Computed values

With r2SCAN+rVV10//rev-vdW-DF2, we obtain for layer of B adatoms on the (100) surface of Ir (in-plane cell area 1.19 nm²) an average formation energy per adsorbate with respect to BH3 and H2 gases, 0.8 adsorbates/nm² of -2.67 eV, an average formation energy per adsorbate with respect to BH3 and H2 gases, 2.5 adsorbates/nm² of -2.68 eV, an average formation energy per adsorbate with respect to BH3 and H2 gases, 5.0 adsorbates/nm² of -2.67 eV and an average formation energy per adsorbate with respect to BH3 and H2 gases, 7.6 adsorbates/nm² of -2.53 eV.
Calculations on CH adlayer on the Al-terminated Ni2Al3 (10-11) facet (in-plane cell area 1.21 nm²) with RPBE//rev-vdW-DF2 (remark: not checked against measurements; lies above a mixture of thinner and denser layers in rev-vdW-DF2) yield an average formation energy per adsorbate with respect to CH4 and H2 gases, 9.1 adsorbates/nm² of 1.51 eV.
Calculations on an adlayer of CuCp on Al/Cu-terminated θ-CuAl2(101) (in-plane cell area 1.41 nm²) with r2SCAN+rVV10//rev-vdW-DF2 (remark: not checked against measurements) yield a ΔE_f per adsorbate at 0.7 nm^-2 vs. Cu(s), CH4(g), H2(g), mean of 5.60 eV, a ΔE_f per adsorbate at 1.4 nm^-2 vs. Cu(s), CH4(g), H2(g), mean of 5.68 eV, a ΔE_f per adsorbate at 3.6 nm^-2 vs. Cu(s), CH4(g), H2(g), mean of 6.16 eV and a ΔE_f per adsorbate at 4.3 nm^-2 vs. Cu(s), CH4(g), H2(g), mean of 6.29 eV.
With optB88-vdW//rev-vdW-DF2, we obtain for an adlayer of Me-amd on Al/Cu-terminated η2-CuAl(001) (axes b < c < a) (1.48 nm² cell, Me-amd: N,N'-dimethylacetamidinate) (remark: not checked against measurements; the surface itself rearranges; at best metastable in rev-vdW-DF2; a forced packing, past saturation; may be far too high, as forms that rebuild the surface were set aside) a mean formation energy per adsorbate at 4.7 per nm², referenced to CH4(g), NH3(g) and H2(g) of 3.71 eV.
Calculations on an adlayer of atomic Cl on Rh(100) (1.16 nm² cell) with RPBE//rev-vdW-DF2 (remark: at best metastable in rev-vdW-DF2; lies above a mixture of thinner and denser layers in rev-vdW-DF2) yield a ΔE_f per adsorbate at 12.0 nm^-2 vs. Cl2(g), mean of -0.68 eV.
Calculations on CH2CHCH2 adlayer on the Al-terminated NiAl (100) facet (in-plane cell area 1.0 nm²) with RPBE//rev-vdW-DF2 (remark: not checked against measurements; a forced packing, past saturation) yield an average formation energy per adsorbate with respect to CH4 and H2 gases, 7.0 adsorbates/nm² of 3.83 eV.
Calculations on Ti5Si3(0001) slab with Si/Ti termination and a SiCl adsorbate layer (in-plane cell area 1.44 nm²) with rev-vdW-DF2 (remark: not checked against measurements) yield a mean formation energy per adsorbate at 8.3 per nm², referenced to SiH4(g), HCl(g) and H2(g) of -1.44 eV and a mean formation energy per adsorbate at 10.4 per nm², referenced to SiH4(g), HCl(g) and H2(g) of -1.25 eV.
Calculations on RuAl(110) slab with Al/Ru termination and a CH3O adsorbate layer (in-plane cell area 1.01 nm²) with RPBE//rev-vdW-DF2 (remark: not checked against measurements) yield a mean formation energy per adsorbate at 1.0 per nm², referenced to CH4(g), H2O(g) and H2(g) of 0.98 eV, a mean formation energy per adsorbate at 3.0 per nm², referenced to CH4(g), H2O(g) and H2(g) of 1.02 eV, a mean formation energy per adsorbate at 3.9 per nm², referenced to CH4(g), H2O(g) and H2(g) of 1.03 eV, a mean formation energy per adsorbate at 5.9 per nm², referenced to CH4(g), H2O(g) and H2(g) of 1.08 eV, a mean formation energy per adsorbate at 7.9 per nm², referenced to CH4(g), H2O(g) and H2(g) of 1.20 eV and a mean formation energy per adsorbate at 8.9 per nm², referenced to CH4(g), H2O(g) and H2(g) of 1.42 eV.
With rev-vdW-DF2, we obtain for an adlayer of Cp on Mo/Si-terminated tetragonal MoSi2(110) (1.61 nm² cell) (remark: not checked against measurements; the surface itself rearranges; a forced packing, past saturation) an average formation energy per adsorbate with respect to CH4 and H2 gases, 5.6 adsorbates/nm² of 6.17 eV.
With optB88-vdW//rev-vdW-DF2, we obtain for an adlayer of atomic F on Al-terminated D023-ZrAl3(110) (1.47 nm² cell) (remark: not checked against measurements; lies above a mixture of thinner and denser layers in rev-vdW-DF2) a ΔE_f per adsorbate at 4.1 nm^-2 vs. F2(g), mean of -4.50 eV and a ΔE_f per adsorbate at 6.1 nm^-2 vs. F2(g), mean of -4.46 eV.
With r2SCAN+rVV10//rev-vdW-DF2, we obtain for an adlayer of Cp on Si-terminated Mo5Si3(110) (1.68 nm² cell) (remark: not checked against measurements) an average formation energy per adsorbate with respect to CH4 and H2 gases, 0.6 adsorbates/nm² of 5.90 eV, an average formation energy per adsorbate with respect to CH4 and H2 gases, 1.2 adsorbates/nm² of 5.89 eV, an average formation energy per adsorbate with respect to CH4 and H2 gases, 1.8 adsorbates/nm² of 5.90 eV, an average formation energy per adsorbate with respect to CH4 and H2 gases, 2.4 adsorbates/nm² of 5.95 eV, an average formation energy per adsorbate with respect to CH4 and H2 gases, 3.0 adsorbates/nm² of 6.06 eV and an average formation energy per adsorbate with respect to CH4 and H2 gases, 3.6 adsorbates/nm² of 6.12 eV.